DFT (r2SCAN) gives EuPdIn (Pnma) a logarithmic volume derivative of the magnetic moment of 0.04 and a bulk modulus of elasticity of 66.2 GPa. r²SCAN+rVV10 predicts that C5H10Cl2CuN4 (P-1) has a site-resolved magnetic moment (Cu) of 0.60 μB. DFT (r2SCAN) predicts that Y₃Mg₃CuGaAl (P6̄) has a real part ε_1 of the complex permittivity for 633 nm light of -7.2 and an imaginary part of the dielectric function at 633 nm of 22. DFT (r2SCAN) gives Sc3IrPd2Sn3 (P-62m) a density of electronic states at ε_F of 0.35 per eV per atom. r²SCAN+rVV10 gives Am3AsSe2 (Immm) an unsigned on-site spin magnetic moment (Am, w/ SOC) of 6.11 μB, an unsigned on-site spin magnetic moment (As, w/ SOC) of 0.17 μB and a total spin magnetic moment with spin-orbit coupling of 19.55 μB per formula unit. DFT (r2SCAN) gives Ni₃PdGa₃Al (R3) an electric field gradient V_zz at Ni of 0.47 ×10²¹ V/m², an EFG asymmetry parameter η at the Ni site of 0.95, an abs(C_Q) for Ni of 1.86 MHz, a max. NQR freq. (Ni) of 1.06 MHz, an electric field gradient V_zz at Pd of 1.89 ×10²¹ V/m² and an EFG asymmetry parameter η at the Pd site of 0.00. r²SCAN+rVV10 gives AgBiTe₂ (Pnma) a Bader volume averaged over Ag sites of 24.3 Å^3, a Bader volume averaged over Bi sites of 27.1 Å^3 and a Bader volume averaged over Te sites of 38.7 Å^3. DFT (r2SCAN) gives Sr5CaAl2O8F2 (Fmm2) a hole effective mass along [010] of 1.5 m_e, an a-axis hole mass m_h,a of 2.1 m_e and a hole mass parallel to the c-axis of 3.4 m_e.